First-principles data

r²SCAN+rVV10 gives orthorhombic NbRhGe (Pnma) a total magnetic moment per atom of 0.0 μB per atom. r²SCAN, with the LDA for the positron predicts that Zr3Zn3N (Fd-3m) has a positron bulk lifetime τ_b of 139 ps. r2SCAN meta-GGA gives hexagonal Nb₂MnFe₃(11-23) (P6₃/mmc) a surface energy per unit area of 2.7 J m-2. RPBE predicts that orthorhombic ScHf₃Si₄(100) (Pmm2) (remark: on the HfSi side of (100), next to Hf) has a ΔE‡(N₂* dissociation, RPBE) of 0.41 eV and a DFT-RPBE energy of side-by-side N₂ dissociation products of -3.97 eV. r2SCAN meta-GGA gives interstitial F in Zr3Ta3N (Fd-3m) a F binding energy (one added atom) of 4.19 eV, a lattice volume expansion due to a single fluorine interstitial of 3.5 Å^3 and a change in total cell magnetisation on addition of one fluorine atom of 0.00 μ_B. r2SCAN meta-GGA gives tetragonal ThNi₂Si₂(111) (P4/nmm) (without spin polarization) a workfunction of 4.0 eV. HSE06 hybrid DFT predicts that tetragonal FeVSbO₆ (P4₂nm) has a maximum local moment m_max of 4.05 μ_B, a saturation magnetization of 0.00 T and a FM stabilisation energy against the most favourable competing order of -23 meV per magnetic atom. r²SCAN+U predicts that monoclinic YVW₂O₈ (P2/c) has a bulk modulus B_0 of 177 GPa.